Relaxed structures from a DFT study of the reaction O-H* + Ta(NMe2)5 → O-Ta(NMe2)4* + HNMe2 (first ligand exchange) on Si(100)-(2×1), with one OH and one H on each dimer, and every OH on the same side of the row

They can include metastable forms, forms that only their symmetry keeps from distorting, and reference structures, such as a clean host or a free molecule. Many lattices were held, and may come from another functional. Learned potentials proposed many of the starting structures, and made any amorphous part.

A slab (8 C, 47 H, 4 N, 4 O, 56 Si and 1 Ta atoms), relaxed in r2SCAN+rVV10 with the first 32 atoms held:
120
Lattice="10.8715 0 0 0 10.8715 0 0 0 30" pbc="T T F"
H 0.806 0.806 6.005
H 6.239 0.804 6
H 1.912 1.912 6.005
H 7.35 1.914 6
H 3.524 3.524 6.005
H 8.957 3.522 6
H 4.63 4.63 6.005
H 10.068 4.632 6
H 0.804 6.239 6
H 6.242 6.242 6.005
H 7.348 7.348 6.005
H 1.914 7.35 6
H 3.522 8.957 6
H 8.959 8.959 6.005
H 4.632 10.068 6
H 10.066 10.066 6.005
Si 0 0 6.928
Si 5.436 0 6.928
Si 2.718 2.718 6.928
Si 8.154 2.718 6.928
Si 0 5.436 6.928
Si 5.436 5.436 6.928
Si 2.718 8.154 6.928
Si 8.154 8.154 6.928
Si 4.077 1.359 8.287
Si 9.513 1.359 8.287
Si 1.359 4.077 8.287
Si 6.795 4.077 8.287
Si 4.077 6.795 8.287
Si 9.513 6.795 8.287
Si 1.359 9.513 8.287
Si 6.795 9.513 8.287
Si 8.131 0.023 9.642
Si 5.455 2.694 9.641
Si 10.848 2.74 9.643
Si 8.184 5.41 9.642
Si 2.694 5.458 9.64
Si 0.017 8.13 9.641
Si 5.415 8.175 9.639
Si 2.735 10.861 9.646
Si 1.353 1.369 10.935
Si 4.068 4.071 10.916
Si 6.805 6.795 10.91
Si 9.509 9.511 10.92
Si 6.799 1.363 11.076
Si 9.515 4.07 11.086
Si 1.35 6.787 11.073
Si 4.082 9.521 11.066
Si 5.464 5.409 12.209
Si 8.155 8.149 12.243
Si 0.001 10.858 12.242
Si 2.705 2.737 12.262
Si 2.717 8.156 12.44
Si 5.446 0.001 12.47
Si 8.164 2.703 12.487
Si 0.007 5.42 12.488
Si 4.154 6.715 13.637
Si 9.588 1.266 13.737
Si 4.009 1.428 13.705
Si 6.73 4.133 13.731
Si 9.447 6.854 13.718
Si 6.872 9.45 13.733
Si 1.304 9.568 13.713
Si 1.421 4.013 13.792
Si 2.231 0.491 14.914
Si 4.909 3.228 14.916
Si 3.254 4.977 14.934
Si 7.63 5.959 14.915
Si 5.902 7.642 14.893
Si 10.388 8.637 14.921
Si 0.495 2.184 14.992
Si 8.673 10.337 14.98
H 2.657 0.099 16.289
H 5.205 2.88 16.338
H 7.954 5.645 16.339
H 10.753 8.257 16.321
H 8.622 3.111 16.424
O 5.311 7.953 16.432
O 0.038 2.498 16.514
O 2.982 5.512 16.492
O 8.217 10.612 16.544
H 3.558 6.249 16.741
H 7.201 2.117 16.789
H 10.209 4.805 16.799
H 5.872 8.512 16.981
H 8.641 0.475 17.056
H 0.765 5.797 17.135
C 7.994 2.733 17.232
C 10.777 5.293 17.591
H 7.507 3.586 17.727
H 1.426 9.925 17.826
H 10.132 6.058 18.053
N 8.783 1.94 18.175
H 10.634 10.346 18.259
H 3.254 0.709 18.384
Ta 10.742 2.409 18.496
N 0.346 4.328 18.591
C 0.808 10.439 18.577
H 7.129 0.772 18.743
N 1.188 0.959 18.705
C 2.562 1.159 19.109
C 7.905 1.397 19.208
H 2.794 2.227 19.17
H 2.054 5.402 19.17
H 0.92 9.898 19.53
C 1.146 4.972 19.615
H 7.396 2.194 19.769
H 8.467 0.782 19.912
H 2.765 0.707 20.094
H 0.589 5.791 20.094
H 9.245 4.11 20.416
H 1.438 4.256 20.386
N 10.477 2.4 20.518
H 0.695 0.695 21.08
C 9.641 3.406 21.153
C 0.057 1.46 21.521
H 8.792 2.944 21.679
H 10.208 3.979 21.903
H 10.079 0.958 22.014
H 0.624 1.968 22.318

A slab (8 C, 47 H, 4 N, 4 O, 56 Si and 1 Ta atoms), relaxed in r2SCAN+rVV10 with the first 32 atoms held:
120
Lattice="10.8715 0 0 0 10.8715 0 0 0 30" pbc="T T F"
H 0.806 0.806 6.005
H 6.239 0.804 6
H 1.912 1.912 6.005
H 7.35 1.914 6
H 3.524 3.524 6.005
H 8.957 3.522 6
H 4.63 4.63 6.005
H 10.068 4.632 6
H 0.804 6.239 6
H 6.242 6.242 6.005
H 7.348 7.348 6.005
H 1.914 7.35 6
H 3.522 8.957 6
H 8.959 8.959 6.005
H 4.632 10.068 6
H 10.066 10.066 6.005
Si 0 0 6.928
Si 5.436 0 6.928
Si 2.718 2.718 6.928
Si 8.154 2.718 6.928
Si 0 5.436 6.928
Si 5.436 5.436 6.928
Si 2.718 8.154 6.928
Si 8.154 8.154 6.928
Si 4.077 1.359 8.287
Si 9.513 1.359 8.287
Si 1.359 4.077 8.287
Si 6.795 4.077 8.287
Si 4.077 6.795 8.287
Si 9.513 6.795 8.287
Si 1.359 9.513 8.287
Si 6.795 9.513 8.287
Si 8.131 0.021 9.645
Si 5.466 2.688 9.639
Si 10.851 2.736 9.642
Si 8.175 5.411 9.642
Si 2.695 5.461 9.637
Si 0.014 8.143 9.645
Si 5.412 8.18 9.641
Si 2.737 10.85 9.646
Si 1.348 1.35 10.929
Si 4.082 4.074 10.899
Si 6.796 6.801 10.914
Si 9.504 9.52 10.939
Si 6.796 1.349 11.086
Si 9.506 4.062 11.074
Si 1.361 6.808 11.066
Si 4.085 9.521 11.081
Si 2.744 2.701 12.214
Si 5.442 5.426 12.215
Si 10.86 0.004 12.275
Si 8.148 8.147 12.251
Si 0.002 5.434 12.437
Si 8.16 2.695 12.489
Si 2.725 8.163 12.469
Si 5.451 10.859 12.5
Si 4.015 1.431 13.73
Si 1.437 4.007 13.652
Si 6.726 4.14 13.698
Si 4.155 6.722 13.691
Si 9.454 6.841 13.701
Si 1.301 9.583 13.736
Si 9.566 1.278 13.796
Si 6.87 9.419 13.769
Si 2.193 0.543 14.925
Si 0.504 2.275 14.931
Si 4.921 3.257 14.915
Si 3.195 4.944 14.895
Si 7.665 5.914 14.91
Si 10.396 8.606 14.926
Si 5.929 7.6 14.968
Si 8.683 10.305 15.016
H 6.144 0.485 16.237
H 2.542 0.212 16.334
H 5.287 2.962 16.332
H 8.045 5.516 16.302
H 10.753 8.194 16.319
H 4.7 10.314 16.26
O 2.648 5.323 16.431
O 0.122 2.824 16.46
O 5.408 7.849 16.513
O 8.302 10.597 16.585
H 0.666 3.565 16.755
C 5.379 0.048 16.88
H 3.194 5.961 16.904
H 5.778 8.623 17.03
H 4.767 0.868 17.287
H 0.652 10.324 17.273
H 10.418 0.796 17.637
H 7.607 7.338 17.917
N 5.979 10.128 17.946
C 0.071 10.814 18.069
H 4.076 9.296 18.398
Ta 8.033 10.174 18.463
H 0.579 8.32 18.636
H 6.151 1.639 18.726
N 10.028 9.877 18.697
H 0.799 0.334 18.797
C 4.932 9.772 18.9
H 7.377 2.891 18.996
C 7.527 7.287 19.008
H 6.534 6.874 19.239
C 10.779 8.826 19.348
C 6.939 1.967 19.401
H 8.285 6.571 19.361
H 4.544 10.666 19.416
N 7.963 0.94 19.558
N 7.716 8.591 19.606
H 5.319 9.087 19.655
H 10.112 8.081 19.78
H 9.52 2.298 20.011
H 0.546 9.233 20.15
C 9.019 1.419 20.44
H 6.487 2.208 20.373
H 9.763 0.642 20.611
C 7.706 8.563 21.052
H 8.592 1.72 21.407
H 8.485 7.892 21.446
H 6.739 8.199 21.435
H 7.877 9.563 21.456

A slab (8 C, 47 H, 4 N, 4 O, 56 Si and 1 Ta atoms), relaxed in r2SCAN+rVV10 with the first 32 atoms held:
120
Lattice="10.8715 0 0 0 10.8715 0 0 0 30" pbc="T T F"
H 0.806 0.806 6.006
H 6.239 0.804 6
H 1.912 1.912 6.006
H 7.35 1.914 6
H 3.524 3.524 6.006
H 8.957 3.522 6
H 4.63 4.63 6.006
H 10.068 4.632 6
H 0.804 6.239 6
H 6.242 6.242 6.006
H 7.348 7.348 6.006
H 1.914 7.35 6
H 3.522 8.957 6
H 8.959 8.959 6.006
H 4.632 10.068 6
H 10.066 10.066 6.006
Si 0 0 6.928
Si 5.436 0 6.928
Si 2.718 2.718 6.928
Si 8.154 2.718 6.928
Si 0 5.436 6.928
Si 5.436 5.436 6.928
Si 2.718 8.154 6.928
Si 8.154 8.154 6.928
Si 4.077 1.359 8.287
Si 9.513 1.359 8.287
Si 1.359 4.077 8.287
Si 6.795 4.077 8.287
Si 4.077 6.795 8.287
Si 9.513 6.795 8.287
Si 1.359 9.513 8.287
Si 6.795 9.513 8.287
Si 8.133 0.023 9.642
Si 5.455 2.694 9.642
Si 10.848 2.74 9.645
Si 8.184 5.41 9.643
Si 2.695 5.458 9.64
Si 0.018 8.13 9.641
Si 5.416 8.175 9.64
Si 2.735 10.861 9.647
Si 1.353 1.369 10.936
Si 4.069 4.071 10.917
Si 6.806 6.795 10.912
Si 9.51 9.511 10.921
Si 6.8 1.363 11.077
Si 9.515 4.07 11.087
Si 1.35 6.787 11.073
Si 4.083 9.521 11.067
Si 5.464 5.41 12.211
Si 8.157 8.149 12.245
Si 0.002 10.858 12.244
Si 2.706 2.737 12.262
Si 2.718 8.155 12.441
Si 5.447 0.001 12.47
Si 8.165 2.702 12.489
Si 0.008 5.42 12.49
Si 4.154 6.715 13.641
Si 9.588 1.265 13.74
Si 4.011 1.428 13.706
Si 6.731 4.134 13.732
Si 9.448 6.854 13.721
Si 6.873 9.45 13.735
Si 1.306 9.568 13.715
Si 1.421 4.012 13.792
Si 2.233 0.492 14.916
Si 4.91 3.228 14.918
Si 3.253 4.975 14.936
Si 7.629 5.959 14.918
Si 5.902 7.644 14.896
Si 10.389 8.637 14.924
Si 0.497 2.184 14.995
Si 8.675 10.337 14.984
H 2.657 0.104 16.294
H 5.207 2.88 16.339
H 7.95 5.644 16.342
H 10.754 8.261 16.325
H 8.621 3.085 16.415
O 5.314 7.96 16.435
O 0.044 2.495 16.519
O 2.976 5.505 16.495
O 8.22 10.61 16.549
H 3.546 6.243 16.749
H 7.198 2.104 16.806
H 10.171 4.798 16.794
H 5.88 8.517 16.981
H 8.645 0.471 17.064
H 0.736 5.793 17.092
C 7.997 2.722 17.234
C 10.753 5.298 17.569
H 7.518 3.585 17.72
H 1.456 9.955 17.847
H 10.118 6.072 18.028
N 8.79 1.938 18.182
H 10.659 10.365 18.267
H 3.269 0.758 18.407
Ta 10.747 2.426 18.501
N 0.335 4.348 18.578
C 0.829 10.463 18.593
N 1.2 0.986 18.728
H 7.148 0.76 18.766
C 2.572 1.188 19.14
H 2.039 5.442 19.134
C 7.914 1.402 19.221
H 2.794 2.257 19.223
H 0.938 9.922 19.547
C 1.138 5.008 19.589
H 7.394 2.202 19.767
H 8.483 0.807 19.938
H 2.776 0.718 20.115
H 0.576 5.826 20.066
H 9.253 4.15 20.401
H 1.44 4.301 20.364
N 10.48 2.439 20.523
H 0.695 0.738 21.102
C 9.637 3.447 21.144
C 0.059 1.509 21.535
H 8.78 2.988 21.66
H 10.195 4.021 21.901
H 10.08 1.013 22.032
H 0.625 2.024 22.328

A slab (8 C, 47 H, 4 N, 4 O, 56 Si and 1 Ta atoms), relaxed in r2SCAN+rVV10 with the first 32 atoms held:
120
Lattice="10.8715 0 0 0 10.8715 0 0 0 30" pbc="T T F"
H 0.806 0.806 6.005
H 6.239 0.804 6
H 1.912 1.912 6.005
H 7.35 1.914 6
H 3.524 3.524 6.005
H 8.957 3.522 6
H 4.63 4.63 6.005
H 10.068 4.632 6
H 0.804 6.239 6
H 6.242 6.242 6.005
H 7.348 7.348 6.005
H 1.914 7.35 6
H 3.522 8.957 6
H 8.959 8.959 6.005
H 4.632 10.068 6
H 10.066 10.066 6.005
Si 0 0 6.928
Si 5.436 0 6.928
Si 2.718 2.718 6.928
Si 8.154 2.718 6.928
Si 0 5.436 6.928
Si 5.436 5.436 6.928
Si 2.718 8.154 6.928
Si 8.154 8.154 6.928
Si 4.077 1.359 8.287
Si 9.513 1.359 8.287
Si 1.359 4.077 8.287
Si 6.795 4.077 8.287
Si 4.077 6.795 8.287
Si 9.513 6.795 8.287
Si 1.359 9.513 8.287
Si 6.795 9.513 8.287
Si 8.136 0.019 9.641
Si 5.456 2.695 9.642
Si 10.849 2.741 9.644
Si 8.185 5.408 9.64
Si 2.69 5.461 9.639
Si 0.02 8.13 9.645
Si 5.412 8.177 9.637
Si 2.733 10.859 9.645
Si 1.352 1.368 10.937
Si 4.063 4.074 10.913
Si 6.802 6.793 10.902
Si 9.515 9.513 10.927
Si 6.807 1.362 11.071
Si 9.522 4.075 11.087
Si 1.349 6.785 11.082
Si 4.072 9.515 11.066
Si 5.453 5.418 12.203
Si 8.161 8.135 12.232
Si 2.708 2.734 12.259
Si 0.005 10.864 12.258
Si 5.445 10.869 12.449
Si 8.175 2.706 12.481
Si 0.011 5.419 12.507
Si 2.71 8.153 12.457
Si 4.026 1.427 13.69
Si 6.73 4.136 13.7
Si 4.154 6.714 13.656
Si 9.44 6.856 13.732
Si 6.864 9.437 13.696
Si 1.298 9.569 13.736
Si 9.598 1.285 13.757
Si 1.432 3.999 13.802
Si 2.267 0.488 14.917
Si 4.94 3.215 14.908
Si 3.271 4.956 14.944
Si 7.617 5.941 14.911
Si 5.91 7.648 14.897
Si 10.354 8.66 14.935
Si 0.529 2.168 15.028
Si 8.621 10.367 14.953
H 2.727 0.13 16.292
H 5.291 2.853 16.314
H 7.906 5.561 16.327
H 10.719 8.266 16.326
H 0.343 4.83 16.423
O 5.353 8.01 16.435
O 2.967 5.459 16.502
O 8.023 10.703 16.467
O 0.111 2.454 16.577
H 9.967 6.033 16.818
H 3.516 6.201 16.786
H 5.879 8.659 16.915
H 8.456 0.509 17.025
C 10.728 5.364 17.239
H 1.145 10.099 17.391
H 7.754 3.221 17.483
H 10.31 10.56 17.479
H 0.616 6.004 17.716
H 6.735 1.807 17.815
C 0.346 10.423 18.071
C 7.495 2.476 18.236
N 10.135 4.442 18.183
Ta 10.52 2.466 18.479
N 8.677 1.704 18.629
H 8.509 5.672 18.694
H 2.751 0.26 18.77
N 0.703 0.758 18.795
H 0.158 9.586 18.765
H 7.532 0.01 19.144
H 7.049 2.991 19.1
C 9.373 5.188 19.173
C 1.964 0.561 19.479
C 8.312 0.652 19.575
H 9.972 5.984 19.641
H 9.176 0.03 19.812
H 1.166 4.862 19.787
H 2.283 1.478 19.973
H 9.002 4.531 19.964
H 1.89 10.632 20.233
N 0.305 3.017 20.309
H 7.919 1.079 20.509
C 1.049 4.212 20.654
H 2.056 3.951 21.02
H 10.551 1.225 21.233
C 0.174 2.166 21.48
H 0.554 4.777 21.458
H 1.152 1.925 21.926
H 10.454 2.674 22.258
